DFT results

PET-OMat-S (machine-learned potential) gives TiNbCuAl5 (P4/mmm) a K0 of 116 GPa.
DFT-PBEsol gives ordered CuIn0.5Al0.5Se2 (I-42m) a K0 of 68 GPa.
DFT-PBEsol predicts that TiNbC2 (R3m) has a K0 of 276 GPa.
DFT-PBEsol gives TaCr2N (Cmmm) a K0 of 281 GPa.
SevenNet-l3i5 (machine-learned potential) gives Cu3InC (Pm-3m) a K0 of 139 GPa.
PET-OMAD-S (machine-learned potential) predicts that KBiSTe (R3m) has a K0 of 30 GPa.
DFT-PBEsol gives CaAu5Zn (I-4m2) a K0 of 121 GPa.
DFT-PBEsol predicts that NbNi2Al (P4/mmm) has a K0 of 194 GPa.
PET-OMAD-S (machine-learned potential) predicts that Cu2SnS2Se (Imm2) has a K0 of 70 GPa.
MACE-MPA-0 (machine-learned potential) gives MgCuZnCdSe4 (I-4) a K0 of 45 GPa.
MACE-MPA-0 (machine-learned potential) gives SrPbP (P4/nmm) a K0 of 31 GPa.
DFT-PBEsol predicts that Mg4Cd3O7 (I4/mmm) has a K0 of 149 GPa.
PET-MAD-S 1.6 (machine-learned potential) gives In6GaAs7 (R3m) a K0 of 56 GPa.
PET-OMAD-S+D3(BJ) (machine-learned potential) gives SrCuBiSe3 (P2_1/m) a K0 of 49 GPa.
MACE-MPA-0 (machine-learned potential) predicts that SrCu2SiSe4 (I-42m) has a K0 of 45 GPa.
DFT-PBEsol predicts that Mg5SSe4 (R3m) has a K0 of 49 GPa.
PET-OMat-S (machine-learned potential) predicts that ordered CsPbI2.5Br0.5 (Amm2) has a K0 of 14 GPa.
PET-MAD-S 1.6+D3(BJ) (machine-learned potential) predicts that YTeBr (Pmmn) has a K0 of 23 GPa.
PET-MAD-S 1.6 (machine-learned potential) predicts that V3InC2 (P6_3/mmc) has a K0 of 165 GPa.
MACE-MPA-0 (machine-learned potential) gives NiAu2Zn (P4/mmm) a K0 of 137 GPa.
PET-OMAD-S (machine-learned potential) predicts that SrRuIrAs2 (I-4m2) has a K0 of 79 GPa.
GAM predicts that SrIrAs (P6_3/mmc) has a K0 of 71 GPa.
PET-OMat-S (machine-learned potential) gives HfV2C2N (P3m1) a K0 of 249 GPa.
PET-MAD-S 1.6 (machine-learned potential) gives ordered Ga0.4In0.6As0.6Sb0.4 (Imm2) a K0 of 52 GPa.